Computed values

Within WC, BSiPN4 [R3] is found to have a harmonic mean of the directional hole effective masses of 1.078 mₑ.
As1 N4 P1 Sr1 [Cc] was studied in GGA-PBEsol, where its average electron effective mass equals 0.66 mₑ.